First-principles data

Co4Ge4Hf3 (C2/m), W_{Hf} (6-fold site), 1 of 9 replaced
functional: hybrid DFT (HSE06)
substitutional energy: 2.83 eV

(1 1 0)-oriented Al2Co3Si surface (P4/mmm), d_slab = 7.9 Å
functional: PBEsol+DMFT
theoretical bandgap energy: 0.00 eV

(1 1 0)-oriented AgSr2Zn surface (P4/mmm), d_slab = 10.9 Å
functional: DFT-PBEsol
DOS near E_F (about ±0.2 eV): 0.805 states/eV per atom

(0001)-oriented NpPd3 surface (P63/mmc), d_slab = 16.5 Å
functional: DFT-PBEsol
work function φ: 3.94 eV

Ag4Zn3 (Cmmm)
functional: r²SCAN+D4
DOS near E_F (about ±0.4 eV): 0.324 states/eV per atom

Al2STe (P4/mmm)
functional: HSEsol
mean atomic volume: 20.7 Å3/atom

2H-CSi, Ir_{Si}, 6.25% Ir substitution
functional: DFT-PBEsol
remark: doubtful
net spin magnetization integrated over the cell: 0.483 Bohr magnetons
largest local spin magnetic moment μ_spin: 0.107 Bohr magnetons

Na2TiF6 (P-31m)
functional: DFT-PBEsol
elastic tensor component C44: 33.09 GPa
largest normal-mode wavenumber at the simulation cell's Brillouin-zone center: 591.8 cm⁻¹
polycrystalline Poisson's ratio ν (Hill average): 0.271
polycrystalline P-wave velocity: 5.188 km s⁻¹
polycrystalline shear wave velocity: 2.907 km s⁻¹
Debye temperature from elastic constants: 410.1 K